Calculated properties

crystal & space group & system & theory & result & observed \\
\hline
Ge$_6$SeTe$_5$ & Cm & - & r2SCAN & hole mass (harmonic mean over directions) 0.212 m_e & - \\
cadmium iodide & - & 2D sheet, +1% equibiaxial in-plane strain & HSE06@PBE & computed band gap 3.4 eV & - \\
cobalt(II) selenide & P6$_3$/mmc & at 1.5 gigapascals & PBEsol & lattice constant a 3.540 Å; lattice constant c 5.088 Å; density 8.294 g/cm³; mean distance to the nearest neighbour 2.407 Å; shortest distance from Se to its first shell of neighbours 2.407 Å; longest distance from Se to its first shell of neighbours 2.407 Å & CoSe (NiAs type, P63/mmc) at ambient pressure: a = 3.63, c = 5.3 Å; CoSe (hexagonal, P63/mmc) at ambient pressure: density 7.65 g/cm³ (298 K) \\
Ti$_2$ZrSnO$_8$ (titanium zirconium tin oxide) & I$\bar{4}$ & - & PBEsol & electron effective mass 1.16 electron masses & - \\